DFT results

compound  space group  theory  remark  wavenumber of the lowest-lying optical phonon at the Brillouin zone centre (negative if imaginary) [cm-1]
AuCo2Cu3Sn6  P312  PET-OMat-S (machine-learned potential)  -  57.97
FeGa4IrY2  Amm2  PET-OMat-S (machine-learned potential)  not the ground state  58.26
CoGe2NiSc  I-4m2  GGA-PBEsol  -  128.0
Al4Ni3Ti  I4/mmm  GGA-PBEsol  -  125.2
Ag3Ba2S2Se2  I4/mmm  SevenNet-l3i5 (machine-learned potential)  -  -39.93
PdNi3GeSi  P3m1  PET-OMat-S (machine-learned potential)  -  91.39
Al4CoCu2  Cm  r²SCAN  -  91.04
KGeTe3  P-1  GGA-PBEsol  -  34.43